Computed values

ScLi2O2F in Pmmn by r2SCAN -> effective mass of electrons 2.20 mₑ
CuCo3Zr8 in C222 by r2SCAN -> first-neighbor distance r(Zr–Co) 2.67 Å, first-neighbor distance r(Co–Cu) 2.73 Å, first-neighbor distance r(Zr–Cu) 2.75 Å
KRhNpSe3 in P21/m by r²SCAN+rVV10 -> formation energy -1.23 eV/atom
Rh2CaSb2 in C2/m by r2SCAN -> first-neighbor distance r(Rh–Sb) 2.57 Å, first-neighbor distance r(Ca–Rh) 3.25 Å
IrNiCa2N2 in P42/mnm by r2SCAN -> L* value 71, a* value 1, CIELAB b* 7, CIELAB chroma C* 7
PdUSb2 in P4/nmm by r2SCAN -> mean U Bader volume 22.1 Å^3, mean Pd Bader volume 18.7 Å^3, mean Sb Bader volume 27.0 Å^3
Al3Ag4Sr2 in Fmmm by r2SCAN -> Re εr at 633 nm wavelength -6.9, imaginary part of the dielectric function at 633 nm 15
Cu4Sc2CaSi4 in Immm by r2SCAN -> mean imaginary dielectric constant ε₂ due to interband transitions at wavelengths of 800 to 2500 nm 17
C20H10F10 in P-1 by r2SCAN -> Eg (r2SCAN, no SOC) 1.85 eV
CuPt6Rh in P4/mmm by r²SCAN + SOC -> magnetocrystalline anisotropy constant 4.99 MJ/m³, E_MCA 3.7 meV per magnetic atom, anisotropy field 49 T, magnetic hardness parameter √(K/(μ₀M_s²)) 9.75, upper bound on (BH)_max 13 kJ/m³, spin magnetization 0.26 T
AgLaCaSe3 in Cmcm by r²SCAN+rVV10 -> pressure derivative of the band gap -22.4 meV/GPa, computed volume deformation potential of the band gap aV 1.07 eV, computed direct band gap deformation potential ∂Eg,dir/∂ln V 0.61 eV, K 47.8 GPa
VPd2Te6 in C2/m by r²SCAN+rVV10 -> zz component of the Pd electric-field-gradient tensor in its principal axis system -1.83 ×10²¹ V/m², quadrupole asymmetry parameter for palladium 0.83, Pd quadrupolar coupling constant CQ (absolute value) 29.2 MHz, highest NQR transition frequency for Pd 7.95 MHz, zz component of the V electric-field-gradient tensor in its principal axis system -5.64 ×10²¹ V/m², quadrupole asymmetry parameter for vanadium 0.40